DFT results

PBEsol + transition-state theory with r2SCAN vibrations gives the point defect Al$_{\mathrm{i}}$ in tetragonal AlRe$_2$ (space group I4/mmm, #139) (remark: the same calculation in r2SCAN missed its lab check on diffusion in compounds; a lower path may exist) a log10 of the defect's own diffusion coefficient in cm²/s at 300 °C (along c) of -11.8.

PBEsol + transition-state theory with r2SCAN vibrations gives the hafnium adatom on the silicon-terminated (021) face of C49-phase HfSi$_2$ (ideal cut) (remark: the same calculation in r2SCAN missed its lab check on pure metals' adatoms; a lower path may exist; another, rearranged cut of this plane is lower; this ideal face wouldn't be stable in equilibrium) a log10 of the defect's own diffusion coefficient in cm²/s at 300 °C (along [100]) of -14.9, a log10 of the surface mass-transport diffusivity δD in cm³/s at 100 °C (along [100], stoichiometric crystal) of -55.4, a log10 of the surface mass-transport diffusivity δD in cm³/s at 300 °C (along [100], stoichiometric crystal) of -39.4 and a log10 of the surface mass-transport diffusivity δD in cm³/s at 400 °C (along [100], stoichiometric crystal) of -35.0.

RPBE + transition-state theory with r2SCAN vibrations predicts that the Ta vacancy on Si/Ta-terminated CuAl2-type Ta2Si(110) (ideal cut, lowest-energy termination) (remark: the same calculation in r2SCAN missed its lab check on pure metals' adatoms; a lower path may exist; this ideal face wouldn't be stable in equilibrium) has a log10 of the defect's own diffusion coefficient in cm²/s at 300 °C (across [001]) of -41.7.

PBEsol + transition-state theory with r2SCAN vibrations predicts that the W vacancy on bcc W(310) (ideal cut) (remark: the same calculation in r2SCAN missed its lab check on pure metals' adatoms) has a log10 of the defect's own diffusion coefficient in cm²/s at 300 °C (along [001]) of -20.2, a log10 of the surface mass-transport diffusivity δD in cm³/s at 100 °C (along [001]) of -42.2, a log10 of the surface mass-transport diffusivity δD in cm³/s at 300 °C (along [001]) of -31.0 and a log10 of the surface mass-transport diffusivity δD in cm³/s at 400 °C (along [001]) of -27.9.